compound & symmetry & case & functional & remark & result \\
\hline
MnRb2Se2 & Ibam, No. 72 & - & r2SCAN+rVV10 & - & root-mean-square displacement of rubidium atoms along a at 298 K 0.165 Å; root-mean-square displacement of rubidium atoms along b at 298 K 0.161 Å; √⟨u_c²⟩ of Rb at 298 K 0.150 Å; root-mean-square displacement of manganese atoms along a at 298 K 0.132 Å; root-mean-square displacement of manganese atoms along b at 298 K 0.136 Å; √⟨u_c²⟩ of Mn at 298 K 0.123 Å \\
B1 scandium nitride & - & - & r2SCAN meta-GGA & - & conduction band edge slope dE_c/dT at 300 K with fixed lattice parameters 0.11 meV/K; CBM ZPR (fixed lattice) -3 meV; CBM renormalization at 300 K without thermal expansion 13 meV \\
ilmenite-type magnesium titanate & - & holes & r2SCAN + SOC & - & Seebeck coefficient at 600 K and a carrier concentration of 1e+18 cm⁻³ 877 μV/K; Seebeck coefficient at 600 K and a carrier concentration of 1e+19 cm⁻³ 679 μV/K; Seebeck coefficient at 600 K and a carrier concentration of 1e+20 cm⁻³ 481 μV/K; Seebeck coefficient at 600 K and a carrier concentration of 1e+21 cm⁻³ 282 μV/K \\
Mo3CsBr3Cl4 & P-31c, No. 163 & - & r2SCAN+U+rVV10 and r2SCAN+U & - & band center of the strongest IR absorption 305 cm⁻¹; highest infrared intensity among the vibrational modes 239 km/mol; total IR intensity 660 km/mol; highest polar longitudinal optical phonon frequency 363 cm⁻¹ \\
CuAl2O4 (copper aluminate) & I4_1/amd, No. 141 & T = 300 K & r2SCAN meta-GGA & - & lattice thermal conductivity along the a axis within a single 100 nm grain 4.9 W/m-K; κL along b in a single 100 nm grain 4.9 W/m-K; κL along c in a single 100 nm grain 4.7 W/m-K \\
W2MnLa2Ba2O12 & R-3m, No. 166 & - & r2SCAN+U & - & Mn-site μ_spin magnitude (incl. SOC) 4.09 μ_B \\
Cu2CdSnSe2S2 & C2 & - & r2SCAN meta-GGA & - & computed lowest direct bandgap 0.12 eV; computed band gap with SOC 0.12 eV \\
ScSbSe3 & P21/m & at 600 K & r2SCAN+rVV10 & - & phonon thermal conductivity 2.0 W/m-K; kL (no isotope scattering) 2.0 W/m-K; κ_lat (grain size 100 nm) 1.4 W/m-K; thermal diffusivity α (lattice only) 1.3 mm²/s; CV/V 1.56 MJ/(m³ K); heat-capacity-weighted mean anharmonic linewidth relative to frequency (%) 3.4 \\
Bi2SeS2 & R-3m, No. 166 & holes & r2SCAN + SOC & The undoped crystal's own electrons and holes change the coefficient by 10 μV/K or more up to 10¹⁹ per cm³ at 600 K and up to 10²⁰ at 900 K, and the second set's often at heavier doping and lower temperature too. Those values, of which some even have their sign reversed, hang on the gap, and on giving electrons and holes the same relaxation time. r2SCAN usually makes a gap too narrow. HSE06 gives these bands a gap of 0.62 eV & Seebeck coefficient at 300 K and a carrier concentration of 1e+18 cm⁻³ 576 μV/K; Seebeck coefficient at 300 K and a carrier concentration of 1e+19 cm⁻³ 386 μV/K; Seebeck coefficient at 300 K and a carrier concentration of 1e+20 cm⁻³ 228 μV/K; Seebeck coefficient at 300 K and a carrier concentration of 1e+21 cm⁻³ 78 μV/K \\
BeZn2O3 & Imm2, No. 44 & T = 600 K & r2SCAN meta-GGA & - & lattice thermal conductivity along the a axis within a single 100 nm grain 9.0 W/m-K; κL along b in a single 100 nm grain 6.2 W/m-K; κL along c in a single 100 nm grain 5.8 W/m-K \\
C12H14O16Zn3 (zinc citrate dihydrate) & P-1, No. 2 & holes & HSE06 + SOC & The holes are so heavy that they may hop rather than move in bands, which the calculation assumes & Seebeck coefficient at 900 K and a carrier concentration of 1e+18 cm⁻³ 745 μV/K; Seebeck coefficient at 900 K and a carrier concentration of 1e+19 cm⁻³ 547 μV/K; Seebeck coefficient at 900 K and a carrier concentration of 1e+20 cm⁻³ 347 μV/K; Seebeck coefficient at 900 K and a carrier concentration of 1e+21 cm⁻³ 137 μV/K \\
Sn2Ba3 & P4_32_12, No. 96 & - & r2SCAN + SOC & The undoped crystal's own electrons and holes change the coefficient by 10 μV/K or more up to 10¹⁹ per cm³ at 600 K and up to 10²⁰ at 900 K, and the second set's often at heavier doping and lower temperature too. Those values, of which some even have their sign reversed, hang on the gap, and on giving electrons and holes the same relaxation time. r2SCAN usually makes a gap too narrow. HSE06 gives these bands a gap of 0.71 eV & undoped conductivity σ divided by scattering time τ at 300 K 3.8e-05 ×10¹⁸ per Ω m s; undoped conductivity σ divided by scattering time τ at 600 K 0.028 ×10¹⁸ per Ω m s; undoped conductivity σ divided by scattering time τ at 900 K 0.26 ×10¹⁸ per Ω m s \\
Ba3WO6 (tribarium tungstate) & C2/m, No. 12 & holes & r2SCAN + SOC & - & peak τ-scaled power factor σS²/τ at 300 K under the constraint abs(S) ≥ 100 μV K⁻¹ 5.8 ×10¹⁰ W/(m K² s) \\
2H-CuYO2 & - & O 1s photoelectron line & HSE06 hybrid DFT & - & core-electron binding energy (CEBE) measured from the VB top 527.94 eV \\
Sr3AlO4F & I4/mcm & - & r2SCAN meta-GGA & - & mean optical dielectric constant 3.20; orientationally averaged static dielectric constant ε(0) 17.7; mean polar phonon frequency 49 meV; average phonon energy ⟨ħω⟩ 37 meV \\
pyrochlore lutetium stannate & - & electron carriers & HSE06 + SOC & - & Seebeck coefficient at 900 K and a carrier concentration of 1e+18 cm⁻³ -496 μV/K; Seebeck coefficient at 900 K and a carrier concentration of 1e+19 cm⁻³ -301 μV/K; Seebeck coefficient at 900 K and a carrier concentration of 1e+20 cm⁻³ -127 μV/K \\